MoZn2Al (space group P4/mmm) by PET-OMAD-S (machine-learned potential) → lowest optical phonon at the zone centre (negative if imaginary) 170.6 cm⁻¹
Nb2RuAg (space group P4/mmm) by HISS → lowest optical phonon at the zone centre (negative if imaginary) 125.8 cm⁻¹
tetragonal sodium metaniobate (space group No. 99) by MACE-MPA-0 (machine-learned potential) → lowest optical phonon at the zone centre (negative if imaginary) 101.0 cm⁻¹
orthorhombic ordered W0.5Mo0.5Ru (space group No. 65) by GGA-PBEsol → lowest optical phonon at the zone centre (negative if imaginary) 71.84 cm⁻¹, electron-phonon coupling constant λ 0.907, electrons' mean free path at 300 K 4.291 nm
FrBe2BO3F2 (space group R32) by GGA-PBEsol → lowest optical phonon at the zone centre (negative if imaginary) 61.87 cm⁻¹, mean electronic relative permittivity 2.420, long-wavelength refractive index (mean over directions) 1.556, birefringence (extraordinary less ordinary index) -0.063
monoclinic ordered HgTeSe1.5S0.5 (space group No. 8), under biaxial strain of +0.75% in the (001) plane by rVV10 → lowest optical phonon at the zone centre (negative if imaginary) -41.74 cm⁻¹
monoclinic ordered Sc0.5In0.25Al0.25N (space group No. 10) by PET-OMat-S (machine-learned potential) → lowest optical phonon at the zone centre (negative if imaginary) 134.1 cm⁻¹
monoclinic Sc6Sn2SiTe3 (space group No. 12), at 1 GPa by r²SCAN → lowest optical phonon at the zone centre (negative if imaginary) 75.84 cm⁻¹